DFT results

| compound | space group | case | theory | remark | result |
|---|---|---|---|---|---|
| amorphous In-Ga-Zn oxide (In:Ga:Zn = 4:2:3) | - | In atom (neighbours O at 2.07, 2.12, 2.19, 2.26 and 2.37 Å; H at 2.06 Å; nearest metal Ga at 3.16 Å; 2.06 Å from the defect) at an O vacancy with one H 2.8 Å away (charge 0; as H on metal; the missing O was bonded to 2 In and 1 Ga; the metals nearest to the vacant site are Ga at 1.8 Å, Ga at 2.3 Å, In at 2.4 Å, Zn at 2.5 Å and In at 2.9 Å) | LAK on r2SCAN geometries | a learned potential made the glass; it may ionize in a larger cell; this form is never the stable one in HSE06 | s-orbital spin population in the atom's PAW sphere 0.004 electrons; p-orbital spin population in the atom's PAW sphere 0.007 electrons; d-orbital spin population in the atom's PAW sphere 0.005 electrons |
| Ni2Si | Pnma | Sb migration by the vacancy mechanism, starting from Sb on Ni's site and a vacancy of Ni, whose lowest pair has Sb moved to Si's site, axes b < a < c | r²SCAN | not checked against measurements; an upper bound; activation energies built on it missed their lab check | energy barrier for migration parallel to [010] 1.57 eV; in-plane (001) migration barrier, upper bound 1.66 eV; upper bound on the 3D migration barrier 1.71 eV; peak energy of the highest impurity–vacancy exchange step, measured from the most strongly bound impurity–vacancy pair 1.27 eV |
| W2N | I41/amd | Ga migration by the interstitial mechanism | r²SCAN | - | q_Bader(Ga) at the transition state -0.13 e; m_Ga at the TS 0 μ_B; defect relaxation volume in the saddle-point configuration 26.0 Å3; minimum Ga-W distance at the transition state 2.22 Å; minimum Ga-N distance at the transition state 2.58 Å |
| diamond-cubic germanium | - | magnesium substitutional (Mg_Ge), expt. lattice, q = -2, Td | r²SCAN | the cell may be too small | mean Mg–Ge distance over 4 neighbors of the defect Mg atom in a 64-site cell with one k-point 2.485 Å; net μ_spin 0 μ_B |